Computed values

TaMnCu6 (Fm-3m) by r2SCAN → bulk modulus 149 GPa
scandium sesquitelluride (Fddd) by r2SCAN+rVV10 → bulk modulus 42 GPa
Bi2Mo3O12 (Pba2) by r2SCAN → bulk modulus 34 GPa
tetragonal bismuth(III) oxybromide by r2SCAN+D4 → bulk modulus 39 GPa
Ca2AuC8 (R-3m) by r2SCAN → bulk modulus 100 GPa
Zn2Be2SeS3 (P2_1) by r2SCAN+rVV10 → bulk modulus 85 GPa
Dy4Be3Al3As9 (P-3m1) by r2SCAN → bulk modulus 66 GPa
Zn3W3O8 (R-3m) by r2SCAN → bulk modulus 211 GPa